Calculated properties

At the hybrid DFT (HSE06) level, Mg on Sc's site in cubic Sc2O3 (space group Ia-3) (on the Sc site with 6 O neighbours at a mean 2.12 Å, net spin 1 μB at charge 0 and 0 μB at charge -1, in a metastable form at charge -1) (remark: the same atoms are lower as another defect; such values missed their lab check) shows an effective phonon energy ħΩ in charge state 0, along the 0/-1 configuration coordinate of 40 meV, a reorganisation energy λ for q = -1, starting at the q = 0 equilibrium geometry of 1.36 eV, a SHR in charge state -1, from the geometry of charge state 0 of 27, an effective phonon energy ħΩ in charge state -1, along the 0/-1 configuration coordinate of 46 meV and a FWHM at 0 K of the luminescence from electron capture by a centre of charge 0 of 0.64 eV.
At the hybrid DFT (HSE06) level, a substitutional Cd impurity at the Ga site neighboring a substitutional Cd impurity at the Ga site (CdGa–CdGa) in wurtzite GaN (N↑ − N↓ equivalent to 3 μB at q = +1 and 2 μB at q = 0) (remark: the spin is unsure; such values missed their lab check) shows an effective phonon energy ħΩ in charge state +1, along the +1/0 configuration coordinate of 29 meV, a reorganisation energy λ for q = 0, starting at the q = +1 equilibrium geometry of 0.34 eV, a SHR in charge state 0, from the geometry of charge state +1 of 7.5, an effective phonon energy ħΩ in charge state 0, along the +1/0 configuration coordinate of 33 meV and a FWHM at 0 K of the luminescence from electron capture by a centre of charge +1 of 0.32 eV.
According to DFT (r2SCAN), a vacancy of Ga next to interstitial H in beta-Ga2O3 (space group C2/m) (on the Ga site with 4 O neighbours at a mean 1.84 Å, net spin 1 μB at charge -1 and 0 μB at charge -2, in a metastable form at charge -1) (remark: such values missed their lab check) has an effective phonon energy ħΩ in charge state -1, along the -1/-2 configuration coordinate of 30 meV, a reorganisation energy λ for q = -2, starting at the q = -1 equilibrium geometry of 1.05 eV, a SHR in charge state -2, from the geometry of charge state -1 of 23, an effective phonon energy ħΩ in charge state -2, along the -1/-2 configuration coordinate of 40 meV and a FWHM at 0 K of the luminescence from electron capture by a centre of charge -1 of 0.57 eV.
At the DFT (r2SCAN) level, Si on Ga's site next to a vacancy of In in InGaZnO4 (space group P2/m) (with its cations ordered, on the In site with 6 O neighbours at a mean 2.19 Å, net spin 2 μB at charge +2 and 1 μB at charge +1) (remark: the same atoms are lower as another defect; one vibration describes it poorly; such values missed their lab check) shows an effective phonon energy ħΩ in charge state +2, along the +2/+1 configuration coordinate of 39 meV, a SHR in charge state +1, from the geometry of charge state +2 of 31 and an effective phonon energy ħΩ in charge state +1, along the +2/+1 configuration coordinate of 48 meV.
According to DFT (r2SCAN), a vacancy of O next to a vacancy of Zr in HfZrO4 (space group Pc) (on the O site with 2 Hf + 1 Zr neighbours at a mean 2.11 Å, net spin 0 μB at charge +2 and 1 μB at charge +1, in a metastable form at charge +2) (remark: a lower electronic state was found; one charge would lose its carrier to a band; one vibration describes it poorly; such values missed their lab check) has an effective phonon energy ħΩ in charge state +2, along the +2/+1 configuration coordinate of 22 meV, a SHR in charge state +1, from the geometry of charge state +2 of 46, an effective phonon energy ħΩ in charge state +1, along the +2/+1 configuration coordinate of 36 meV and a FWHM at 0 K of the luminescence from electron capture by a centre of charge +2 of 0.68 eV.
At the DFT (r2SCAN) level, substitutional Sn neighboring a monovacancy (SnC–VC) in C (space group Fd-3m) (N↑ − N↓ equivalent to 1 μB at q = +1 and 2 μB at q = 0) (remark: such values missed their lab check) shows an effective phonon energy ħΩ in charge state +1, along the +1/0 configuration coordinate of 134 meV, a reorganisation energy λ for q = 0, starting at the q = +1 equilibrium geometry of 0.03 eV, a SHR in charge state 0, from the geometry of charge state +1 of 0.19, an effective phonon energy ħΩ in charge state 0, along the +1/0 configuration coordinate of 135 meV and a FWHM at 0 K of the luminescence from electron capture by a centre of charge +1 of 0.14 eV.
According to DD-r2SCAN, a missing Zn atom (VZn) in zinc blende ZnSe (N↑ − N↓ equivalent to 1 μB at q = -1 and 0 μB at q = -2) (remark: such values missed their lab check) has an effective phonon energy ħΩ in charge state -1, along the -1/-2 configuration coordinate of 11 meV, a reorganisation energy λ for q = -2, starting at the q = -1 equilibrium geometry of 0.36 eV, a SHR in charge state -2, from the geometry of charge state -1 of 24, an effective phonon energy ħΩ in charge state -2, along the -1/-2 configuration coordinate of 13 meV and a FWHM at 0 K of the luminescence from electron capture by a centre of charge -1 of 0.19 eV.
According to DD-r2SCAN, a substitutional Cu impurity at the La site (CuLa) in hexagonal La₂O₃ (space group P-3m1) (N↑ − N↓ equivalent to 2 μB at q = +2 and 1 μB at q = +1) (remark: it has rearranged away from the named sites; the same atoms are lower as another defect; such values missed their lab check) has an effective phonon energy ħΩ in charge state +2, along the +2/+1 configuration coordinate of 22 meV, a reorganisation energy λ for q = +1, starting at the q = +2 equilibrium geometry of 1.17 eV, a SHR in charge state +1, from the geometry of charge state +2 of 41, an effective phonon energy ħΩ in charge state +1, along the +2/+1 configuration coordinate of 24 meV and a FWHM at 0 K of the luminescence from electron capture by a centre of charge +2 of 0.47 eV.
According to DD-r2SCAN, a missing Ti atom (VTi) in rutile TiO₂ (N↑ − N↓ equivalent to 2 μB at q = 0 and 1 μB at q = -1) (remark: one charge is never the lowest (negative U); one vibration describes it poorly; depends on the cell's size; such values missed their lab check) has an effective phonon energy ħΩ in charge state 0, along the 0/-1 configuration coordinate of 19 meV, a SHR in charge state -1, from the geometry of charge state 0 of 53 and an effective phonon energy ħΩ in charge state -1, along the 0/-1 configuration coordinate of 27 meV.
At the hybrid DFT (HSE06) level, Zn on Hf's site in HfSiO4 (space group I41/amd) (net spin 2 μB at charge +2 and 1 μB at charge +1) (remark: the same atoms are lower as another defect; such values missed their lab check) shows an effective phonon energy ħΩ in charge state +2, along the +2/+1 configuration coordinate of 28 meV, a reorganisation energy λ for q = +1, starting at the q = +2 equilibrium geometry of 1.32 eV, a SHR in charge state +1, from the geometry of charge state +2 of 33, an effective phonon energy ħΩ in charge state +1, along the +2/+1 configuration coordinate of 34 meV and a FWHM at 0 K of the luminescence from electron capture by a centre of charge +2 of 0.53 eV.
According to hybrid DFT (HSE06), a substitutional Cu impurity at the Zr site (CuZr) in monoclinic ZrO₂ (space group P2₁/c) (N↑ − N↓ equivalent to 1 μB at q = 0 and 0 μB at q = -1) (remark: the spin is unsure; a lower electronic state was found; such values missed their lab check) has an effective phonon energy ħΩ in charge state 0, along the 0/-1 configuration coordinate of 34 meV, a reorganisation energy λ for q = -1, starting at the q = 0 equilibrium geometry of 1.50 eV, a SHR in charge state -1, from the geometry of charge state 0 of 37, an effective phonon energy ħΩ in charge state -1, along the 0/-1 configuration coordinate of 36 meV and a FWHM at 0 K of the luminescence from electron capture by a centre of charge 0 of 0.62 eV.
According to hybrid DFT (HSE06), a substitutional Al impurity at the Ge site (AlGe) in α-quartz GeO₂ (total spin moment of 2 μB in the +1 charge state and 1 μB in the 0 charge state, with a metastable structure in the +1 charge state) (remark: such values missed their lab check) has an effective phonon energy ħΩ in charge state +1, along the +1/0 configuration coordinate of 28 meV, a reorganisation energy λ for q = 0, starting at the q = +1 equilibrium geometry of 1.14 eV, a SHR in charge state 0, from the geometry of charge state +1 of 29, an effective phonon energy ħΩ in charge state 0, along the +1/0 configuration coordinate of 32 meV and a FWHM at 0 K of the luminescence from electron capture by a centre of charge +1 of 0.45 eV.